Calculated properties

Compound	Space group	Theory	Hill shear modulus [GPa]	Isotropic Young's modulus in the Voigt–Reuss–Hill (VRH) scheme [GPa]	Elastic stiffness c11 [GPa]	Elastic stiffness c12 [GPa]	Elastic stiffness c13 [GPa]	Elastic stiffness c33 [GPa]
Y2PtIn intermetallic	P4/mmm	PET-OMat-S (machine-learned potential)	43.86	111.0	150.0	70.99	30.25	149.8